DFT results

amorphous 2:2:1 indium-gallium-zinc oxide, hydroxyl's O at interstitial H (charge +1) by LAK on r²SCAN geometries (remark: such values missed their lab check; a learned potential made the glass; some sites include a lasting rearrangement of the glass) => ¹⁷O quadrupole coupling constant magnitude C_Q averaged over the 4 sites where the ¹⁷O bonds to 3 In 4.54 MHz
amorphous In-Ga-Zn oxide (In:Ga:Zn = 5:1:6), O atom (of those within 4 Å) whose 1s level changes most at an O vacancy (charge +2) by LAK on r²SCAN geometries (remark: such values missed their lab check; a learned potential made the glass; some sites aren't minima in HSE06; some sites include a lasting rearrangement of the glass) => unsigned ¹⁷O QCC (C_Q), avg. of 28 sites 3.06 MHz, 28-site minimum of the magnitude of C_Q = eQV_zz/h for O-17 0.95 MHz, unsigned ¹⁷O QCC (C_Q), max. over 28 sites 5.49 MHz, 1σ scatter of absolute ¹⁷O C_Q values over 28 sites 1.28 MHz, unsigned ¹⁷O QCC (C_Q), avg. of the 3 O(2 In, 1 Zn) sites 4.20 MHz, ¹⁷O quadrupole coupling constant magnitude C_Q averaged over the 3 sites where the ¹⁷O bonds to 4 In 2.46 MHz
underdense amorphous InGaZnO$_4$ of density 4.75 g/cm³, O atom (of those within 4 Å) whose 1s level changes most at an O vacancy holding one H (charge +1) by LAK on r²SCAN geometries (remark: such values missed their lab check; a learned potential made the glass; some sites include a lasting rearrangement of the glass) => unsigned ¹⁷O QCC (C_Q), avg. of 24 sites 3.73 MHz, 24-site minimum of the magnitude of C_Q = eQV_zz/h for O-17 1.55 MHz, unsigned ¹⁷O QCC (C_Q), max. over 24 sites 5.55 MHz, 1σ scatter of absolute ¹⁷O C_Q values over 24 sites 1.32 MHz
amorphous In-Zn oxide (In:Zn = 1:5), O atom (of those within 4 Å) whose 1s level changes most at an O vacancy (charge +2) by HSE06 on r²SCAN geometries (remark: such values missed their lab check; a learned potential made the glass; some sites aren't minima in HSE06; some sites include a lasting rearrangement of the glass) => ¹⁷O quadrupole coupling constant magnitude C_Q averaged over the 9 sites where the ¹⁷O bonds to 4 Zn 2.12 MHz
amorphous 1:1:4 indium-gallium-zinc oxide, hydroxyl's O at interstitial H (charge -1; with two electrons trapped on metals) by DFT (r2SCAN) (remark: such values missed their lab check; a learned potential made the glass; most sites may ionize in a larger cell; some sites aren't minima in HSE06; some sites include a lasting rearrangement of the glass; most sites are probably less stable than at charge +1) => unsigned ¹⁷O QCC (C_Q), avg. of 26 sites 5.31 MHz, 26-site minimum of the magnitude of C_Q = eQV_zz/h for O-17 2.62 MHz, unsigned ¹⁷O QCC (C_Q), max. over 26 sites 7.74 MHz, 1σ scatter of absolute ¹⁷O C_Q values over 26 sites 1.24 MHz, unsigned ¹⁷O QCC (C_Q), avg. of the 5 O(1 Ga, 2 Zn) sites 5.24 MHz, unsigned ¹⁷O QCC (C_Q), avg. of the 3 O(1 In, 1 Zn) sites 6.12 MHz
amorphous 4:1:1 indium-gallium-zinc oxide, hydroxyl's O at interstitial H (charge -1; with two electrons trapped on metals) by LAK on r²SCAN geometries (remark: such values missed their lab check; a learned potential made the glass; some sites may ionize in a larger cell; some sites aren't minima in HSE06; most sites include a lasting rearrangement of the glass; most sites are probably less stable than at charge +1) => unsigned ¹⁷O QCC (C_Q), avg. of 30 sites 5.73 MHz, 30-site minimum of the magnitude of C_Q = eQV_zz/h for O-17 3.08 MHz, unsigned ¹⁷O QCC (C_Q), max. over 30 sites 7.46 MHz, 1σ scatter of absolute ¹⁷O C_Q values over 30 sites 1.21 MHz, ¹⁷O quadrupole coupling constant magnitude C_Q averaged over the 7 sites where the ¹⁷O bonds to 2 In 5.29 MHz, unsigned ¹⁷O QCC (C_Q), avg. of the 7 O(2 In, 1 Zn) sites 5.47 MHz
amorphous In-Ga oxide (In:Ga = 2:1), O atom (of those within 4 Å) whose 1s level changes most at an O vacancy holding one H (charge +1) by DFT (r2SCAN) (remark: such values missed their lab check; a learned potential made the glass; some sites aren't minima in HSE06; some sites include a lasting rearrangement of the glass) => unsigned ¹⁷O QCC (C_Q), avg. of 24 sites 3.67 MHz, 24-site minimum of the magnitude of C_Q = eQV_zz/h for O-17 1.34 MHz, unsigned ¹⁷O QCC (C_Q), max. over 24 sites 6.04 MHz, 1σ scatter of absolute ¹⁷O C_Q values over 24 sites 1.39 MHz, unsigned ¹⁷O QCC (C_Q), avg. of the 5 O(2 In, 1 Ga) sites 5.09 MHz, unsigned ¹⁷O QCC (C_Q), avg. of the 3 O(2 In, 2 Ga) sites 2.74 MHz
amorphous 5:1:3 indium-gallium-zinc oxide, hydroxyl's O at interstitial H (charge +1) by DFT (r2SCAN) (remark: such values missed their lab check; a learned potential made the glass; some sites aren't minima in HSE06; some sites include a lasting rearrangement of the glass) => unsigned ¹⁷O QCC (C_Q), avg. of 25 sites 4.91 MHz, 25-site minimum of the magnitude of C_Q = eQV_zz/h for O-17 3.52 MHz, unsigned ¹⁷O QCC (C_Q), max. over 25 sites 7.13 MHz, 1σ scatter of absolute ¹⁷O C_Q values over 25 sites 1.04 MHz, unsigned ¹⁷O QCC (C_Q), avg. of the 8 O(2 In, 1 Zn) sites 5.22 MHz, ¹⁷O quadrupole coupling constant magnitude C_Q averaged over the 7 sites where the ¹⁷O bonds to 3 In 4.66 MHz